Simulation summary

Task: estimate the optB88-vdW//rev-vdW-DF2 result for CH3O-covered Rh(100) (supercell area of 1.16 nm²) (remark: the surface itself rearranges; at best metastable in rev-vdW-DF2; a forced packing, past saturation).
Answer: mean formation energy per adsorbate (12.0 per nm², against CH4(g), H2O(g) and H2(g)) 1.59 eV